AuYSrTe2Se in Cmcm
functional: r2SCAN+rVV10 shifted to the HSE06 gap
long-wavelength limit of the optical refractive index n∞: 2.94
high-frequency dielectric constant: 8.67
refractive index at a wavelength of 589 nm: 3.48
static electronic birefringence: 0.072
birefringence at 589 nm: 0.253
lowest photon energy with direct absorption coefficient α_dir ≥ 1 μm⁻¹: 1.87 eV

Na3Mn2SbS6 in C2/m
functional: r2SCAN shifted to the HSE06 gap
long-wavelength limit of the optical refractive index n∞: 2.58
high-frequency dielectric constant: 6.68
refractive index at a wavelength of 589 nm: 1.98
static electronic birefringence: 0.410
birefringence at 589 nm: 0.465
lowest photon energy with direct absorption coefficient α_dir ≥ 1 μm⁻¹: 1.28 eV